Computed values

With a thermal average over PBEsol's bands (fitted to HSE06's), we obtain for Li2MgO2 in P-3m1 a HSE06 conductivity effective mass of electrons of 0.540 m0. With a thermal average over PBEsol's bands (fitted to HSE06's), we obtain for LiNbO3-type zinc metagermanate in R3c a HSE06 conductivity effective mass of electrons of 0.277 m0.